Task: estimate the LAK result for Mg2PdH4 (space group I4/mmm).
Answer: volume 9.4 Å³/atom

Q: What does MS-B86bl give for Cd2Zn4SeS5 (space group P1) (remark: doubtful: it includes the strain energy of another functional's geometry)?
A: The energy of mixing from CdZn2Se3 and CdZn2S3 in the Cc structure is 3.543 meV/atom.

When Ga0.2In0.8P (alloy, F-43m) is measured, the band gap is 1.54 eV (single crystal, 300 K, direct, absorption).
Task: estimate the HSE06 result for In4GaP5 (space group I-4).
Answer: computed band gap 1.59 eV

Q: What does EAM (force field) give for Ni5Al (space group Cmmm) (-3% uniaxial strain along [001])?
A: The volume is 10.9 Å³/atom.